Computed values

HSE06 gives V5RhSi2 in P-4m2 a density of states within about 0.4 eV of the Fermi level of 0.476 states/eV per atom.
r2SCAN+SOC gives a neutral vacancy on the boron sublattice (V_B) in Ti2Ir6B in Fm-3m (supercell of 36 atoms) a density of states within about 0.4 eV of the Fermi level of 0.341 states/eV per atom.
vdW-DF2 gives a tin-on-magnesium substitution (Sn_Mg) in MgScCu2 in Fm-3m (1 out of 8) a density of states within about 0.4 eV of the Fermi level of 0.597 states/eV per atom.
OFR2 predicts that a nickel-on-germanium substitution (Ni_Ge) (site 1 of 2) in Pd2Ge in P31m (1 out of 9) has a density of states within about 0.4 eV of the Fermi level of 0.456 states/eV per atom, a spin polarisation near the Fermi level of -16.51 %, a net spin moment of the cell of 1.432 μB and a largest spin moment on one atom of 0.898 μB.
HSE06 gives the neutral hydrogen interstitial (H_i) in Au5Ag in Amm2 (supercell of 36 atoms) a density of states within about 0.4 eV of the Fermi level of 0.240 states/eV per atom.
MVS gives a sulfur-on-selenium substitution (S_Se) (next to 4 Cr) in MgCr5Se8 in I-4m2 (1 out of 16) a density of states within about 0.4 eV of the Fermi level of 0.293 states/eV per atom, a spin polarisation near the Fermi level of 99.95 %, a net spin moment of the cell of 32 μB and a largest spin moment on one atom of 3.745 μB.
vdW-DF2 gives a zinc-on-aluminum substitution (Zn_Al) (site 2 of 4) in TiCo2Ni3Al4 in P4mm (doped with 25% zinc) a density of states within about 0.4 eV of the Fermi level of 0.625 states/eV per atom.
MS0 gives Sr3Zn2Sn2 in Immm a density of states within about 0.4 eV of the Fermi level of 0.473 states/eV per atom.
r2SCAN predicts that FeCo4 in P-6m2 has a density of states within about 0.4 eV of the Fermi level of 0.900 states/eV per atom, a spin polarisation near the Fermi level of -72.42 % and a largest spin moment on one atom of 2.652 μB.
PBEsol predicts that a neutral vacancy on the magnesium sublattice (v_Mg) in MgVCo2 in P4/mmm (supercell of 32 atoms) has a density of states within about 0.4 eV of the Fermi level of 0.911 states/eV per atom, a spin polarisation near the Fermi level of 11.71 %, a net spin moment of the cell of 5.43 μB and a largest spin moment on one atom of 0.464 μB.
HSE06 gives an aluminum-on-silicon substitution (Al_Si) in ordered PtCoSi0.5Ge0.5 in P4mm (1 out of 4) a density of states within about 0.4 eV of the Fermi level of 0.181 states/eV per atom, a spin polarisation near the Fermi level of -34.39 %, a net spin moment of the cell of 8.736 μB and a largest spin moment on one atom of 1.644 μB.
HSE06 predicts that Zr2GaC in R3m has a density of states within about 0.4 eV of the Fermi level of 0.275 states/eV per atom.
PBEsol gives Ga3PSb2 in P3m1 a density of states within about 0.4 eV of the Fermi level of 0.064 states/eV per atom.
HSE06 gives MgYAl in P31m a density of states within about 0.4 eV of the Fermi level of 0.241 states/eV per atom.
LDA predicts that an antimony-on-chromium substitution (Sb_Cr) in AlB2-type CrB2 in P6/mmm (1 out of 8) has a density of states within about 0.4 eV of the Fermi level of 0.684 states/eV per atom, a spin polarisation near the Fermi level of 26.72 %, a net spin moment of the cell of 5.425 μB and a largest spin moment on one atom of 1.089 μB.
PBEsol gives a niobium-on-titanium substitution (Nb_Ti) in Ti3Ir2Sn3 in P-62m (1 out of 9) a density of states within about 0.4 eV of the Fermi level of 0.708 states/eV per atom.
PBEsol gives As substituting for Cu in CuMoO4-III in P-1 (1 in 4) (remark: not the ground state) a density of states within about 0.4 eV of the Fermi level of 0.286 states/eV per atom, a spin polarisation near the Fermi level of -61.16 %, a net spin moment of the cell of 2 μB and a largest spin moment on one atom of 0.491 μB.
r2SCAN+SOC predicts that a gallium-on-zinc substitution (Ga_Zn) in SrAu3Zn2 in P6/mmm (1 out of 12) has a density of states within about 0.4 eV of the Fermi level of 0.379 states/eV per atom.
vdW-DF2 predicts that a neutral vacancy on the aluminum sublattice (V_Al) in ordered Hf2Ga0.5Al0.5N in P-6m2 (supercell of 32 atoms) has a density of states within about 0.4 eV of the Fermi level of 0.410 states/eV per atom.
HSE06 gives a neutral vacancy on the hydrogen sublattice (V_H) in CeIrAlH2 in P6_3/mmc (supercell of 30 atoms) a density of states within about 0.4 eV of the Fermi level of 0.296 states/eV per atom, a spin polarisation near the Fermi level of -2.54 % and a largest spin moment on one atom of 0.931 μB.
r2SCAN predicts that Pb substituting for In (4-fold site) in MgLa2Zn4In3 in C222 (1 in 9) has a density of states within about 0.4 eV of the Fermi level of 0.341 states/eV per atom.
HSE06 predicts that a nitrogen-on-carbon substitution (N_C) (next to 2 Hf, 1 Mo and 3 Zr) in HfZr2MoC4 in P-1 (1 out of 16) has a density of states within about 0.4 eV of the Fermi level of 0.257 states/eV per atom.
r2SCAN gives a molybdenum-on-aluminum substitution (Mo_Al) in V3Al in Pm-3n (doped with 25% molybdenum) a density of states within about 0.4 eV of the Fermi level of 1.142 states/eV per atom, a net spin moment of the cell of 0.004 μB and a largest spin moment on one atom of 0.000 μB.
PBEsol predicts that a lead-on-arsenic substitution (Pb_As) (site 2 of 2) in ordered Ta0.25Nb0.75As0.5P0.5 in C2 (1 out of 8) has a density of states within about 0.4 eV of the Fermi level of 0.363 states/eV per atom.